Calculated properties

the reaction CN* → C* + N* on Rh(111) precovered with 5.0 CH3C per nm², 1.01 nm² cell by harmonic transition-state theory on rev-vdW-DF2 (remark: this method missed its lab check on clean surfaces' barriers; the barrier may be too low, as DFT didn't follow the whole path) -> log10 of the forward rate constant in s⁻¹ (200 °C) -8.4, log10 of the forward rate constant in s⁻¹ (300 °C) -4.9, log10 of the forward rate constant in s⁻¹ (400 °C) -2.4, log10 of the backward rate constant in s⁻¹ (300 °C, per site at unit coverages) -3.1
surface reaction Ta(CH3)* + H* → Ta* + CH4* on the Al-terminated Al3Ta(110) surface by harmonic transition-state theory on RPBE//rev-vdW-DF2 (remark: the saddle is only one stage's, and another may be higher; a lower minimum lies just before the saddle; DFT didn't follow the whole path) -> log10 of the forward rate constant in s⁻¹ (200 °C, per site at unit coverages) 8.5, log10 of the forward rate constant in s⁻¹ (300 °C, per site at unit coverages) 9.3, log10 of the forward rate constant in s⁻¹ (400 °C, per site at unit coverages) 9.9